First-principles data

At the PBE0-D3(BJ)//ωB97X-D3(BJ) level, an intermediate of the gas-phase silylation Ir(hfac)(CO)2 + Si2H6 → Ir(SiH3)(CO)2 + SiH3OC(CF3)(CHC(CF3)(O)) (singlet, whose only reacting bonds are the old Ir-O and the new Ir-Si; hfac: hexafluoroacetylacetonate) (remark: not checked against measurements) shows a H − H(separated reactants) at 298 K of -67.6 kJ/mol.

At the PBE0-D3(BJ)//ωB97X-D3(BJ) level, the complex formed between WOF<sub>4</sub> and GeH<sub>3</sub> prior to the gas-phase abstraction yielding WOF<sub>3</sub> and GeH<sub>3</sub>F (multiplicity: doublet) (remark: not checked against measurements; strong spin-orbit coupling is left out) shows a H − H(separated reactants) at 298 K of -21.5 kJ/mol.

According to r²SCAN-D4//ωB97X-D3(BJ), an intermediate of the gas-phase silylation Rh(MeCp)(chd) + SiH4 → Rh(SiH3)(chd) + MeCpH (singlet, whose only reacting bonds are the old Rh-C and the new Rh-Si, off the path; MeCpH: 1-methylcyclopentadiene, chd: 1,3-cyclohexadiene) (remark: not checked against measurements) has a H − H(separated reactants) at 298 K of -24.3 kJ/mol.

According to PW6B95-D3(BJ)//ωB97X-D3(BJ), the reactant complex of the gas-phase abstraction Cu(Me-amd) + OH → Cu(CH3NC(CH2)NCH3) + H2O (doublet; Me-amd: N,N'-dimethylacetamidinate) (remark: not checked against measurements) has a H − H(separated reactants) at 298 K of -284.6 kJ/mol.

At the r²SCAN-D4//ωB97X-D3(BJ) level, the reactant complex of the gas-phase oxidative addition RhCp + PH3 → RhH(PH2)Cp (triplet spin state) (remark: not checked against measurements) shows a H − H(separated reactants) at 298 K of -183.5 kJ/mol.

At the ωB97M-V//ωB97X-D3(BJ) level, the reactant complex of the gas-phase ligand exchange Cu(dmap)2 + Al(CH3)2Cl → Cu(dmap)Cl + Al(dmap)(CH3)2 (doublet; dmap: 1-dimethylamino-2-propoxide) (remark: not checked against measurements) shows a H − H(separated reactants) at 298 K of -194.5 kJ/mol.

At the PBE0-D3(BJ)//ωB97X-D3(BJ) level, an intermediate of the gas-phase ligand exchange Rh(hfac)(CO)2 + AlCl3 → RhCl(CO)2 + Al(hfac)Cl2 (singlet, with both the old and the new bonds; hfac: hexafluoroacetylacetonate) (remark: not checked against measurements) shows a H − H(separated reactants) at 298 K of -104.0 kJ/mol.

According to PBE0-D3(BJ)//ωB97X-D3(BJ), the reactant complex (RC) for the ligand-exchange reaction RhHCl<sub>2</sub> + BH<sub>3</sub> → RhH<sub>2</sub>Cl + BH<sub>2</sub>Cl in the gas phase (triplet spin state) (remark: not checked against measurements) has a H − H(separated reactants) at 298 K of -95.9 kJ/mol.

According to ωB97M-V//ωB97X-D3(BJ), the gas-phase adduct of Ga(CH<sub>3</sub>)<sub>2</sub>(NH<sub>2</sub>) with NH<sub>3</sub> preceding protonolysis to Ga(CH<sub>3</sub>)(NH<sub>2</sub>)<sub>2</sub> and CH<sub>4</sub> (spin-zero state) (remark: not checked against measurements) has a H − H(separated reactants) at 298 K of -59.0 kJ/mol.

According to PBE0-D3(BJ)//ωB97X-D3(BJ), the reactant complex of the gas-phase protolysis Cu(iPr-amd) + H2O2 → Cu(OOH) + HiPr-amd (singlet; HiPr-amd: N,N'-diisopropylacetamidine, iPr-amd: N,N'-diisopropylacetamidinate) (remark: not checked against measurements) has a H − H(separated reactants) at 298 K of -101.9 kJ/mol.

At the PBE0-D3(BJ)//ωB97X-D3(BJ) level, the post-reaction complex for the gas-phase ligand metathesis SiHF<sub>3</sub> + AlH<sub>3</sub> → SiH<sub>2</sub>F<sub>2</sub> + AlH<sub>2</sub>F (spin-zero state) (remark: not checked against measurements) shows a H − H(separated reactants) at 298 K of -77.5 kJ/mol.

At the PBE0-D3(BJ)//ωB97X-D3(BJ) level, the gas-phase VOCl<sub>3</sub> + CH<sub>3</sub> abstraction product complex before separation into VOCl<sub>2</sub> and CH<sub>3</sub>Cl (multiplicity: doublet) (remark: not checked against measurements) shows a H − H(separated reactants) at 298 K of -124.8 kJ/mol.

According to ωB97M-V//ωB97X-D3(BJ), the reactant complex of the gas-phase ligand exchange ScCp3 + AlCl3 → ScCp2Cl + AlCpCl2 (singlet) (remark: not checked against measurements) has a H − H(separated reactants) at 298 K of -109.1 kJ/mol.

According to PW6B95-D3(BJ)//ωB97X-D3(BJ), the encounter complex of Ga(CH<sub>3</sub>)<sub>3</sub> and CH<sub>3</sub>C(O)OH in the gas-phase protolysis yielding Ga(CH<sub>3</sub>C(O)O)(CH<sub>3</sub>)<sub>2</sub> and CH<sub>4</sub> (spin-zero state) (remark: not checked against measurements) has a H − H(separated reactants) at 298 K of -50.2 kJ/mol.

According to PW6B95-D3(BJ)//ωB97X-D3(BJ), the complex of WHBr4 with Al(CH3)2Br formed when WBr5 and AlH(CH3)2 exchange ligands in the gas phase (spin-1/2 state) (remark: not checked against measurements; strong spin-orbit coupling is left out) has a H − H(separated reactants) at 298 K of -179.2 kJ/mol.

At the PBE0-D3(BJ)//ωB97X-D3(BJ) level, the gas-phase adduct of Hf(OH)I<sub>3</sub> with H<sub>2</sub>O preceding protonolysis to Hf(OH)<sub>2</sub>I<sub>2</sub> and HI (spin-zero state) (remark: not checked against measurements) shows a H − H(separated reactants) at 298 K of -62.9 kJ/mol.